Computed values

1. L12 Ni3Pt (space group Pm-3m): Meep, on r2SCAN wire-grid polarizer extinction ratio at 193 nm 15.2 dB, wire-grid polarizer transmittance at 193 nm 25 %
2. Ba₄LiGe₂ON₅ (space group P1̄), gap: G0W0, wavelength: 193, period: 100, width: 30, height: 150: Meep, on r2SCAN with the gap of G0W0 from r2SCAN wire-grid polarizer extinction ratio at 193 nm 44.5 dB, wire-grid polarizer transmittance at 193 nm 27 %
3. Zr₄Ba₄RbN₈F (space group P4/nmm): Meep, on r2SCAN with the gap of HSE06 wire-grid polarizer extinction ratio at 193 nm 42.0 dB, wire-grid polarizer transmittance at 193 nm 27 %
4. Ta₃Cu₅O₁₀ (space group C2/m): Meep, on r2SCAN+U with the gap of HSE06 wire-grid polarizer extinction ratio at 193 nm 28.2 dB, wire-grid polarizer transmittance at 193 nm 28 %
5. Zn₂CaOS₂ (space group P3m1): Meep, on r2SCAN with the gap of HSE06 wire-grid polarizer extinction ratio at 193 nm 36.4 dB, wire-grid polarizer transmittance at 193 nm 15 %
6. CdBiO₂I (space group Pnma): Meep, on r2SCAN with the gap of HSE06 wire-grid polarizer extinction ratio at 193 nm 33.6 dB, wire-grid polarizer transmittance at 193 nm 26 %
7. Ta₂AgNaO₆ (space group R3): Meep, on r2SCAN with the gap of HSE06 wire-grid polarizer extinction ratio at 193 nm 37.1 dB, wire-grid polarizer transmittance at 193 nm 24 %
8. Fe₂CoSe₂S (space group Pmmn): Meep, on r2SCAN with the gap of HSE06 wire-grid polarizer extinction ratio at 193 nm 30.3 dB, wire-grid polarizer transmittance at 193 nm 31 %
9. ZnCdTeI₂ (space group Imm2): Meep, on r2SCAN with the gap of HSE06 wire-grid polarizer extinction ratio at 193 nm 33.1 dB, wire-grid polarizer transmittance at 193 nm 26 %
10. BiCdO2Br (space group Pnma), gap: HSE06, wavelength: 193, period: 100, width: 30, height: 150: an index that was given by hand (remark: with an index that was given by hand) wire-grid polarizer extinction ratio at 193 nm 55.0 dB, wire-grid polarizer transmittance at 193 nm 28 %, index of refraction of the film at 193 nm 2.22, k (film, λ = 193 nm) 1.15
11. PdMgF₆ (space group R3̄): Meep, on r2SCAN with the gap of HSE06 wire-grid polarizer extinction ratio at 193 nm 28.7 dB, wire-grid polarizer transmittance at 193 nm 31 %
12. trirutile zinc tantalate: Meep, on r2SCAN with the gap of HSE06 wire-grid polarizer extinction ratio at 193 nm 35.0 dB, wire-grid polarizer transmittance at 193 nm 23 %
13. GaPb₂SbO₆ (space group R3): Meep, on r2SCAN with the gap of HSE06 wire-grid polarizer extinction ratio at 193 nm 27.5 dB, wire-grid polarizer transmittance at 193 nm 29 %
14. Ba₂OSe (space group Pmmn): Meep, on r2SCAN+rVV10 with the gap of HSE06 wire-grid polarizer extinction ratio at 193 nm 41.5 dB, wire-grid polarizer transmittance at 193 nm 27 %
15. NiV2O6 (space group C2/m): Meep, on r2SCAN+U with the gap of HSE06 wire-grid polarizer extinction ratio at 193 nm 61.3 dB, wire-grid polarizer transmittance at 193 nm 28 %
16. Sn₇TiMg₈N₁₆ (space group Pmc2₁): Meep, on r2SCAN with the gap of HSE06 wire-grid polarizer extinction ratio at 193 nm 39.9 dB, wire-grid polarizer transmittance at 193 nm 26 %
17. zinc-blende manganese selenide (space group F4̄3m): Meep, on r2SCAN with the gap of HSE06 wire-grid polarizer extinction ratio at 193 nm 30.0 dB, wire-grid polarizer transmittance at 193 nm 31 %
18. Y₂Gd₂O₄TeF₂ (space group I4/mmm), gap: HSE06, wavelength: 193, period: 100, width: 30, height: 150: Meep, on r2SCAN with the gap of HSE06 wire-grid polarizer extinction ratio at 193 nm 45.1 dB, wire-grid polarizer transmittance at 193 nm 28 %
19. thallium hexachlorostannate (space group Fm3̄m): Meep, on r2SCAN with the gap of HSE06 wire-grid polarizer extinction ratio at 193 nm 19.7 dB, wire-grid polarizer transmittance at 193 nm 14 %
20. Hf₃CN (space group R3m): Meep, on r2SCAN wire-grid polarizer extinction ratio at 193 nm 29.8 dB, wire-grid polarizer transmittance at 193 nm 27 %
21. tetragonal barium carbide (space group I4/mmm): Meep, on r2SCAN with the gap of HSE06 wire-grid polarizer extinction ratio at 193 nm 12.0 dB, wire-grid polarizer transmittance at 193 nm 50 %
22. CuNbO3 (space group R3c), gap: HSE06, wavelength: 193, period: 100, width: 30, height: 150: an index that was given by hand (remark: with an index that was given by hand) wire-grid polarizer extinction ratio at 193 nm 46.7 dB, wire-grid polarizer transmittance at 193 nm 28 %, index of refraction of the film at 193 nm 2.25, k (film, λ = 193 nm) 1.13
23. Sc₁₂Ni₃N₁₂H₂ (space group Immm): Meep, on r2SCAN wire-grid polarizer extinction ratio at 193 nm 34.0 dB, wire-grid polarizer transmittance at 193 nm 25 %
24. Rh₄InY₃O₁₂ (space group Pm), gap: own, wavelength: 193, period: 100, width: 30, height: 150: Meep, on r2SCAN with the gap of VASP's r2SCAN wire-grid polarizer extinction ratio at 193 nm 31.7 dB, wire-grid polarizer transmittance at 193 nm 28 %